Q: What does DFT-HSE06 give for HfZr3TiO10 (R3m) (remark: doubtful: it includes the strain energy of another functional's geometry)?
A: The formation energy is -3.5 eV/atom.

Q: What does DFT-r2SCAN give for AlIrNbNi (P4<sub>2</sub>/mmc, No. 131)?
A: The formation energy is -0.5 eV/atom.

Task: estimate the DFT (LDA) result for MnPt2Co (I4/mmm) (remark: not the ground state; doubtful: it includes the strain energy of another functional's geometry).
Answer: formation energy -0.1 eV/atom

Task: estimate the DFT (LDA) result for CuMg<sub>3</sub>N (Pm-3m, No. 221).
Answer: formation energy -0.4 eV/atom

Q: What does DFT-r2SCAN give for HfMn<sub>4</sub>Zn (F-43m, No. 216)?
A: The formation energy is 0.2 eV/atom.

Task: estimate the DFT-HSE06 result for KBiCl6 (R-3m).
Answer: formation energy -0.9 eV/atom

Task: estimate the DFT-PBEsol result for AgIn<sub>4</sub>LiSn<sub>2</sub>Sr<sub>2</sub> (Amm2, No. 38).
Answer: formation energy -0.4 eV/atom

Task: estimate the DFT-PBEsol result for GaS<sub>4</sub>V (Pnc2, No. 30).
Answer: formation energy -0.6 eV/atom